Simulation summary

1. IrSi (P213): HSE06 calculated electronic band gap 0.00 eV
2. GaInO₃ (C2/m, no. 12), pressurized to 4 GPa: AM05 calculated electronic band gap 1.63 eV [lab value: GaInO3 (β-Ga2O3 type, C2/m) at ambient pressure: band gap 3.3 eV (approximate)]